Crystal	Space group	Case	Method	Band gap (+) or band overlap (−) of the band structure used, in HSE06 with SOC [eV]
Cu2TiSe3	C2/m, No. 12	temperature: 600, bands: hse06, doping: 19	r2SCAN's bands fitted to HSE06's (with spin-orbit coupling)	0.76
LaGaOSe2	Pca21	temperature: 900, bands: hse06, doping: 19	r2SCAN's bands fitted to HSE06's (with spin-orbit coupling)	2.46